Simulation summary

When the (11-20) AlIn4P2As3 surface (R3m, no. 160) (8.5 Å slab) is calculated with PBE, the ionization potential (IP) is 5.12 eV.
When SrHfTaNbO8 (Cm) is calculated with SevenNet-0+D3(BJ) (machine-learned potential), the Voigt–Reuss–Hill shear modulus is 30.88 GPa, the Hill Young's modulus EH is 80.99 GPa, the largest normal-mode wavenumber at the simulation cell's Brillouin-zone center is 879.8 cm^-1, the Poisson's ratio (Hill) is 0.311, the longitudinal wave speed cL in a polycrystal is 4.150 km s⁻¹ and the polycrystalline transverse sound velocity is 2.172 km s⁻¹.